r2SCAN+rVV10 gives K3AgAu2Cl9 (No. 164) a silver 4d density of states at the Fermi energy per eV per silver atom of 0.21, a gold 5d density of states at the Fermi energy per eV per gold atom of 0.34 and a chlorine 3p density of states at the Fermi energy per eV per chlorine atom of 0.14.
DFT-r2SCAN predicts that Sc3Pd2Ge4 (C2/m) has a maximum ρλ over the transport axes of 53.0 ×10⁻¹⁶ Ω m².